DFT (PBEsol) gives As diffusion in fcc Ir (bulk) (remark: the same calculation in r2SCAN missed its lab check) an energy barrier for migration of the pair formed by As on an Ir site and an Ir vacancy of 2.11 eV.